DFT results

| Formula | System | Method | Remark | Result |
|---|---|---|---|---|
| Si(100)-(2×1), with one H on each dimer atom | HfCl4 adsorbed on a full inhibitor layer of butylphosphonic acid (bound by BuPO3H2 + H* → PC4H10O3* + H2; 5.1 per nm²), 1.18 nm² cell, gas at 10 Pa | transition-state theory on r2SCAN+rVV10 | not checked against measurements; with estimated vibrations | log10 of the equilibrium site occupancy (fraction of sites) by the intact molecule at 250 °C, neglecting reactions -8.3 |
| alpha-gallium nitride | lithium substituting for gallium, total magnetic moment 1 μB for q = -1 and 0 μB for q = -2 | DD-r2SCAN | the carrier changes its orbital on the way; such barriers missed their lab check, and real ones can be far lower | classical electron capture barrier at charge -1 from the configuration coordinate diagram 0.59 eV; Eb (Marcus), electron capture, q = -1 0.74 eV; Eb (Marcus), hole capture, q = -2 0.17 eV |